DFT results

Crystal	Symmetry	Case	Method	Remark	Result
amorphous gallium zinc oxide with an atomic Ga:Zn ratio of 2:1	-	Zn atom (bonded to 3 O and 1 H; to 4 O without the defect; 1.69 Å from the defect) at an O vacancy holding one H (charge +1; as H on metal; the missing O was bonded to 2 Ga and 1 Zn; nearest metals Zn at 1.7 Å, Ga at 1.8 Å, Ga at 3.1 Å, Ga at 3.3 Å and Ga at 3.3 Å)	r2SCAN	not checked against measurements; a learned potential made the glass; without the cell's charged background, about 0.2 eV higher per unit of positive charge; with the core hole its sign may differ	Zn 1s binding energy shift in the initial-state approximation, relative to the Zn mean in the pristine film 0.45 eV; initial-state Zn 1s core-level binding energy shift relative to the same atom in the defect-free structure 0.52 eV
NiSi(010) (clean surface, Pnma indexing, b = shortest axis)	-	Zr atom (bonded to 4 N, and to Ni and Si of the surface) of intact adsorbed Zr(NEtMe)4, coverage 0.44 per nm²	RPBE ΔSCF on r²SCAN+rVV10 geometries	its lab check passed, but had no case like this; the thin slab distorts; the surface is metastable, as it has a lower form; partly dissociated, with a bond stretched by over 18%; its calibration, in a metal, may not carry over; less sure for a transition metal in a compound	Zr 3d5/2 core-level binding energy (CLBE, Fermi-level reference, aligned to one measured peak) 180.50 eV
monolayer MoSe2 on a polar monolayer of α-In2Se3-type Ga2Se3	-	2×2 on √3×√3 cells, rotated by 30°, the polar layer strained to fit, as the polar layer's dipole switches from away from MoSe2 to toward it	optB86b-vdW	not checked against measurements; sensitive to the choice of valence shells	area-normalised change in total energy 1.07 meV/Å²
β-silicon nitride	P6₃/m, hexagonal	magnesium–hydrogen complex (Mg(Si)–Hᵢ), net spin 1 μB at charge 0 and 0 μB at charge -1, in a metastable form at charge 0	r2SCAN	depends on the cell's size; such energies were too low in their lab check	vertical emission energy for radiative capture of an electron by the defect in charge state 0 4.51 eV; E_abs for hole photoemission to the valence band from q = 0 (vertical) 0.48 eV
Ga₂O₃ with an amorphous structure	-	O atom (bonded to 3 Ga; 2.53 Å from the defect) at interstitial H (charge -1; as H on metal; nearest metals Ga at 1.6 Å, Ga at 1.8 Å, Ga at 2.8 Å, Ga at 2.9 Å and Ga at 3.0 Å)	LAK on r²SCAN geometries	such values missed their lab check; a learned potential made the glass; usually not the lowest form at this charge	nuclear quadrupole coupling constant C_Q of ¹⁷O 4.94 MHz
F-43m 3C-SiC with 1.56% O occupancy of the Si site (7.6×10²⁰ cm⁻³)	-	periodic array of neutral dopants, at the undoped r2SCAN lattice, site symmetry mm2, no spin-orbit coupling	TASK on r²SCAN geometries	not checked against measurements	dopant scattering strength for electrons 0.00 eV from the band edge at scattering vector 1.44 Å⁻¹, as rms matrix element times cell volume 28 eV Å³
theta-Al2O3	C2/m	interstitial H, charge +1, Cs symmetry, local vibrational mode: the highest of 2, mainly a stretch of O-H	HSE06 at r²SCAN's lattice	-	wave number within the harmonic approximation 3671 cm⁻¹
Ru(0001), with a full layer of H in fcc hollows	-	surface Ru atom (bonded to 2 H and 9 Ru, and to Si of the adsorbate; level with the adsorbate-free surface's top heavy atom; one of 2 alike) beside intact adsorbed SiH2, coverage 0.99 per nm²	PBEsol ΔSCF on r²SCAN+rVV10 geometries	its lab check passed, but had no case like this; a bond of the surface opens	Ru 3d5/2 core-level binding energy (CLBE, Fermi-level reference, aligned to one measured peak) 279.77 eV; ΔEB(Ru 3d5/2) relative to the substrate line -0.23 eV
a single Ag adatom on Mo(110) under 3% of biaxial compression	-	-	r²SCAN+rVV10	-	shortest distance to an Mo atom at the most stable adsorption site 2.74 Å; adatom z coordinate at its ground-state site, with the clean surface's topmost atom at z = 0 2.23 Å; Bader charge at the lowest-energy site -0.21 e; Hirshfeld spin moment (absolute value) of the adsorbed atom at its global-minimum adsorption site 0.00 Bohr magnetons
an extra S atom in amorphous Ti35Al15N50	-	in one cell, at the highest saddle of the easiest endless path, with nearby atoms Ti 2.33, Ti 2.41, Ti 2.43, Ti 2.60, N 2.61, N 2.66, Ti 2.96 Å away, without zero-point energy	PBEsol on rescaled r²SCAN geometries	not checked against measurements; the glass itself settled at a saddle, which makes this unsure; for H in metallic glasses such barriers are mostly above the measured ones; a learned potential made the glass	permeability activation energy EΦ per atom referenced to ³S₂(g) 1.57 eV
one Sc atom on a free-standing octahedral (1T) TiS₂ monolayer missing one S atom from the upper face and a nearest S atom from the lower face	-	-	HSE06+rVV10 on r²SCAN+rVV10 geometries	not checked against measurements; the empty opening is metastable; assumes that the spin changes freely	energy barrier for passing through the monolayer from the landing site 0.79 eV
H_i in a melt-quenched a-InGaZnO₄ model, dT/dt = -3 K/ps during the quench	-	mean over 4 sites with 1 In + 2 Zn around the hydroxyl's O	HSE06	a learned potential made the glass; not checked against measurements	minimum single-hop proton migration barrier to another O, q = +1 0.71 eV